Simulation summary

At the r2SCAN meta-GGA level, TiNi6Ge (P4/mmm, tetragonal) shows a product of resistivity and electron mean free path along the least favourable axis of 31.6 ×10⁻¹⁶ Ω m². According to r2SCAN+rVV10 shifted to the HSE06 gap, RbNp2Cl7 (Cmmm, orthorhombic) has a long-wavelength limit of the optical refractive index n∞ of 1.72, a high-frequency dielectric constant of 2.97, a n at 589 nm of 1.75, a birefringence Δn at long wavelengths of 0.022, an optical birefringence at 589 nm of 0.026 and a Vd of 29. At the r2SCAN meta-GGA level, Zr2VAl3 (R-3m, rhombohedral) shows a log-log slope of magnetic moment versus volume of 1.09 and a K of 119 GPa. According to HSE06 hybrid DFT, KLa2CuS4 (Cmcm) has a calculated smallest direct band-gap energy Eg,dir of 2.05 eV and a calculated band-gap energy (incl. SOC) of 1.99 eV. At the r2SCAN meta-GGA level, Ca2CrN2 (C2/m) shows a plasma frequency of 1.15 eV, a square root of the mean-square Fermi velocity of 2.27 ×10⁵ m/s, a λ × ρ0 of 93.1 ×10⁻¹⁶ Ω m², a minimum unscreened plasma frequency of 0.68 eV, a ħω_p (max) of 1.65 eV and an electrical resistivity times electron mean free path (ρ·λ) for transport along the best axis of 55.4 ×10⁻¹⁶ Ω m². According to r2SCAN meta-GGA, Zr6Ti4Al3Sb3 (P-62m, hexagonal) has an average partial charge on zirconium by Bader partitioning of 0.96 e, an average partial charge on titanium by Bader partitioning of 0.90 e, an average partial charge on aluminum by Bader partitioning of -1.31 e and an average partial charge on antimony by Bader partitioning of -1.82 e. According to r2SCAN meta-GGA, LaNi3Pt2 (Cmmm) has a reflectance at 450 nm of 57 %, a reflectance at 550 nm of 59 %, a reflectance at 633 nm of 62 % and a reflectance at 650 nm of 62 %. According to r2SCAN+U, CuPtO4 (P21/c) has a saturation magnetization of 0.56 T and a spin polarisation P(EF) of -54 %.